First-principles data

the reaction RuCp2* + H* → Ru(Cp)* + CpH* on Ru(10-15) precovered with 11.8 H per nm², 1.69 nm² cell by rev-vdW-DF2 (remark: the barrier may be far too high, as the path may not begin at the reactant's lowest pose; the barrier may be too low, as DFT didn't follow the whole path; DFT didn't follow the whole path) -> transition-state Ru–C bond length for the bond being broken 2.16 angstrom, TS C···H distance (bond formation) 1.55 angstrom, imaginary frequency of the transition state (magnitude, rigid slab) 889 cm-1, net atomic Bader charges summed over the adsorbate in the transition state -0.45 e, change in forward activation energy on including zero-point energy -0.09 eV